ωB97X-D3(BJ) run on the gas-phase protolysis W(OH)3F3 + H2O → W(OH)4F2 + HF finished: W-F distance (reacting bond in the first reactant) = 1.88 Å, W-F Mayer bond order (reacting bond in the first reactant) = 0.97, Hirshfeld charge on the W in the first reactant = 0.91 e, H-O distance (reacting bond in the second reactant) = 0.96 Å, H-O Mayer bond order (reacting bond in the second reactant) = 1.00
ωB97X-D3(BJ) run on the transition state of the gas-phase ligand exchange WH2F4 + AlH3 → WH3F3 + AlH2F, singlet path finished: W-F distance (breaking bond) = 2.18 Å, W-F Mayer bond order (breaking bond) = 0.34, Al-H distance (breaking bond) = 1.73 Å, Al-H Mayer bond order (breaking bond) = 0.56, W-H distance (forming bond) = 2.00 Å, W-H Mayer bond order (forming bond) = 0.30
ωB97X-D3(BJ) run on reaction of WO(CH3O)2F2 with CH3OH to form WO(CH3O)3F and HF in the gas phase finished: W-F distance (reacting bond in the first reactant) = 1.89 Å, W-F Mayer bond order (reacting bond in the first reactant) = 0.93, Hirshfeld charge on the W in the first reactant = 0.92 e, H-O distance (reacting bond in the second reactant) = 0.96 Å, H-O Mayer bond order (reacting bond in the second reactant) = 0.98